First-principles data

crystal; theory; remark; segregation energy relative to the most stable site in bulk Cu (negative = favourable) [eV]
Mg diffusion along the Σ13 (320)[001] symmetric tilt grain boundary in fcc Cu; DFT-r2SCAN; this method missed its lab check; -0.72